Computed values

2H-tungsten diselenide, substitutional Pt on the W site, in the growth limit that most favours this defect | r2SCAN+rVV10 with HSE06 band edges | midgap formation energy 3.04 eV
CdErCsTe3 in #63, Cs vacancy, in the growth limit that most favours this defect | r2SCAN+rVV10 with HSE06 band edges | midgap formation energy 0.11 eV
IrRhTi2As2 in #6, substitutional Ge on the As site, 1b lattice site, (x, y, z) = (0.62, 0.5, 0.38), growth limit where this defect forms most easily | r2SCAN with HSE06 band edges | midgap formation energy -0.51 eV
Ga2CuAsS2 in #119, substitutional Co on the Cu site, in the growth limit that most favours this defect | r2SCAN with HSE06 band edges (remark: further charges may be stable) | midgap formation energy -0.10 eV
AlGaN2 in #156, N on the Al site, in the growth limit that most favours this defect | r2SCAN with HSE06 band edges | midgap formation energy 9.10 eV
KNa2P3O9 in P-1, Na on K's site, in the growth that favours it most | r2SCAN with HSE06 band edges | midgap formation energy 0.20 eV
In2Li2SiSe6 in #9, substitutional Cr on the Li site, Wyckoff position 4a at (0, 0.1, 0), chemical potentials most favourable to the defect | r2SCAN+rVV10 with HSE06 band edges | midgap formation energy 0.97 eV
Zn7MgSe8 in #216, Zn on the Se site, site 16e, (x, y, z) = (0.63, 0.63, 0.63), μ limit with the lowest defect E_form | r2SCAN with HSE06 band edges | midgap formation energy 2.42 eV